First-principles data

crystal	case	theory	remark	result
an isolated pair of neutral H and Ba atoms	lowest electronic state found, relative to the separate atoms	scalar-relativistic PBE0	not checked against measurements	interatomic potential at 0.6 Å 92.55 eV; interatomic potential at 0.7 Å 58.32 eV; interatomic potential at 0.8 Å 37.18 eV; interatomic potential at 0.9 Å 23.94 eV; interatomic potential at 1 Å 15.51 eV; interatomic potential at 1.1 Å 9.992 eV
an isolated pair of neutral H and La atoms	lowest electronic state found, relative to the separate atoms	scalar-relativistic LDA	not checked against measurements	interatomic potential at 0.05 Å 10546.0 eV; interatomic potential at 0.07 Å 6576.3 eV; interatomic potential at 0.1 Å 3813.8 eV; interatomic potential at 0.125 Å 2648.3 eV; interatomic potential at 0.15 Å 1944.8 eV; interatomic potential at 0.2 Å 1162.4 eV
free pair of neutral copper and ruthenium atoms	lowest electronic state found, relative to the separate atoms	scalar-relativistic ωB97M-V	not checked against measurements	interatomic potential at 1.3 Å 29.00 eV; interatomic potential at 1.4 Å 17.98 eV; interatomic potential at 1.5 Å 11.10 eV; interatomic potential at 1.6 Å 6.506 eV; interatomic potential at 1.8 Å 1.302 eV; interatomic potential at 2 Å -0.841 eV
free pair of neutral chromium and gallium atoms	lowest electronic state found, relative to the separate atoms	scalar-relativistic PBE0	not checked against measurements	interatomic potential at 0.6 Å 651.0 eV; interatomic potential at 0.7 Å 381.2 eV; interatomic potential at 0.8 Å 237.0 eV; interatomic potential at 0.9 Å 150.8 eV; interatomic potential at 1 Å 96.11 eV; interatomic potential at 1.1 Å 61.66 eV
free pair of neutral sulfur and nickel atoms	lowest electronic state found, relative to the separate atoms	scalar-relativistic PBE0	not checked against measurements	interatomic potential at 1.1 Å 32.45 eV; interatomic potential at 1.2 Å 19.04 eV; interatomic potential at 1.3 Å 10.38 eV; interatomic potential at 1.4 Å 4.722 eV; interatomic potential at 1.5 Å 1.092 eV; interatomic potential at 1.6 Å -1.155 eV
an isolated pair of neutral C and Y atoms	lowest electronic state found, relative to the separate atoms	scalar-relativistic CCSD(T)	not checked against measurements	interatomic potential at 0.125 Å 10893.1 eV; interatomic potential at 0.15 Å 7856.8 eV; interatomic potential at 0.2 Å 4571.1 eV; interatomic potential at 0.25 Å 2967.3 eV; interatomic potential at 0.3 Å 2001.6 eV; interatomic potential at 0.35 Å 1374.8 eV
free pair of neutral nitrogen and phosphorus atoms	lowest electronic state found, relative to the separate atoms	scalar-relativistic ωB97M-V	not checked against measurements	interatomic potential at 0.1 Å 7978.4 eV; interatomic potential at 0.125 Å 5607.9 eV; interatomic potential at 0.15 Å 4151.7 eV; interatomic potential at 0.2 Å 2515.5 eV; interatomic potential at 0.25 Å 1631.4 eV; interatomic potential at 0.3 Å 1093.2 eV
free pair of neutral chromium and zirconium atoms	lowest electronic state found, relative to the separate atoms	scalar-relativistic Hartree-Fock	not checked against measurements	interatomic potential at 2 Å 2.711 eV
an isolated pair of neutral Ge and Cs atoms	lowest electronic state found, relative to the separate atoms	scalar-relativistic CCSD(T)	not checked against measurements	interatomic potential at 2.2 Å 2.142 eV; interatomic potential at 2.4 Å 0.751 eV; interatomic potential at 2.6 Å -0.350 eV; interatomic potential at 2.8 Å -1.049 eV
free pair of neutral calcium and silver atoms	lowest electronic state found, relative to the separate atoms	scalar-relativistic MP2	not checked against measurements	interatomic potential at 0.7 Å 552.1 eV; interatomic potential at 0.8 Å 324.2 eV; interatomic potential at 0.9 Å 198.6 eV; interatomic potential at 1 Å 126.3 eV; interatomic potential at 1.1 Å 82.19 eV; interatomic potential at 1.2 Å 54.04 eV
free pair of neutral titanium and krypton atoms	lowest electronic state found, relative to the separate atoms	scalar-relativistic r2SCAN	not checked against measurements; r2SCAN's free Ti atom has a configuration that isn't the lowest in CCSD(T)	interatomic potential at 2.6 Å 0.225 eV; interatomic potential at 2.8 Å 0.080 eV; interatomic potential at 3 Å 0.018 eV
free pair of neutral calcium and indium atoms	lowest electronic state found, relative to the separate atoms	scalar-relativistic ωB97M-V	not checked against measurements	interatomic potential at 0.25 Å 10135.4 eV; interatomic potential at 0.3 Å 6700.1 eV; interatomic potential at 0.35 Å 4514.1 eV; interatomic potential at 0.4 Å 3169.2 eV; interatomic potential at 0.45 Å 2299.0 eV; interatomic potential at 0.5 Å 1715.6 eV
free pair of neutral tin and tellurium atoms	lowest electronic state found, relative to the separate atoms	scalar-relativistic ωB97M-V	not checked against measurements	interatomic potential at 2.4 Å -3.673 eV
free pair of neutral manganese and nickel atoms	lowest electronic state found, relative to the separate atoms	scalar-relativistic LDA	not checked against measurements	interatomic potential at 2 Å -3.391 eV
free pair of neutral fluorine and potassium atoms	lowest electronic state found, relative to the separate atoms	scalar-relativistic r2SCAN	not checked against measurements	interatomic potential at 0.125 Å 8771.6 eV; interatomic potential at 0.15 Å 6457.7 eV; interatomic potential at 0.2 Å 3788.3 eV; interatomic potential at 0.25 Å 2377.1 eV; interatomic potential at 0.3 Å 1580.3 eV; interatomic potential at 0.35 Å 1107.7 eV
free pair of neutral magnesium and technetium atoms	lowest electronic state found, relative to the separate atoms	scalar-relativistic r2SCAN	not checked against measurements	interatomic potential at 0.2 Å 9576.2 eV; interatomic potential at 0.25 Å 5885.0 eV; interatomic potential at 0.3 Å 3834.7 eV; interatomic potential at 0.35 Å 2638.6 eV; interatomic potential at 0.4 Å 1896.3 eV; interatomic potential at 0.45 Å 1389.8 eV
free pair of neutral scandium and barium atoms	lowest electronic state found, relative to the separate atoms	scalar-relativistic ωB97M-V	not checked against measurements	interatomic potential at 0.25 Å 11692.6 eV; interatomic potential at 0.3 Å 7515.2 eV; interatomic potential at 0.35 Å 5080.2 eV; interatomic potential at 0.4 Å 3583.0 eV; interatomic potential at 0.45 Å 2616.2 eV; interatomic potential at 0.5 Å 1929.7 eV
free pair of neutral nitrogen and silver atoms	lowest electronic state found, relative to the separate atoms	scalar-relativistic Hartree-Fock	not checked against measurements	interatomic potential at 1.6 Å 3.813 eV; interatomic potential at 1.8 Å 1.596 eV; interatomic potential at 2 Å 0.712 eV
free pair of neutral cesium and lanthanum atoms	lowest electronic state found, relative to the separate atoms	scalar-relativistic CCSD(T)	not checked against measurements	interatomic potential at 0.9 Å 530.7 eV; interatomic potential at 1 Å 356.6 eV; interatomic potential at 1.1 Å 249.8 eV; interatomic potential at 1.2 Å 179.7 eV; interatomic potential at 1.3 Å 130.5 eV; interatomic potential at 1.4 Å 95.62 eV
free pair of neutral oxygen and silver atoms	lowest electronic state found, relative to the separate atoms	scalar-relativistic Hartree-Fock	not checked against measurements	interatomic potential at 1.1 Å 33.54 eV; interatomic potential at 1.2 Å 20.90 eV; interatomic potential at 1.3 Å 13.09 eV; interatomic potential at 1.4 Å 8.292 eV; interatomic potential at 1.5 Å 5.069 eV; interatomic potential at 1.6 Å 2.806 eV
free pair of neutral gallium and bismuth atoms	lowest electronic state found, relative to the separate atoms	scalar-relativistic MP2	not checked against measurements; lacks spin-orbit coupling, which matters here	interatomic potential at 1.8 Å 4.557 eV; interatomic potential at 2 Å 0.828 eV; interatomic potential at 2.2 Å -0.532 eV; interatomic potential at 2.4 Å -1.179 eV
an isolated pair of neutral La and Os atoms	lowest electronic state found, relative to the separate atoms	scalar-relativistic PBE0	not checked against measurements; lacks spin-orbit coupling, which matters here	interatomic potential at 1.8 Å -1.233 eV; interatomic potential at 2 Å -4.500 eV
free pair of neutral helium and germanium atoms	lowest electronic state found, relative to the separate atoms	scalar-relativistic MP2	not checked against measurements	interatomic potential at 0.7 Å 54.35 eV; interatomic potential at 0.8 Å 33.00 eV; interatomic potential at 0.9 Å 20.27 eV; interatomic potential at 1 Å 12.66 eV; interatomic potential at 1.1 Å 8.061 eV; interatomic potential at 1.2 Å 5.253 eV
free pair of neutral iodine and mercury atoms	lowest electronic state found, relative to the separate atoms	scalar-relativistic PBE0	not checked against measurements	interatomic potential at 0.9 Å 571.0 eV; interatomic potential at 1 Å 362.3 eV; interatomic potential at 1.1 Å 231.4 eV; interatomic potential at 1.2 Å 149.2 eV; interatomic potential at 1.3 Å 97.15 eV; interatomic potential at 1.4 Å 63.81 eV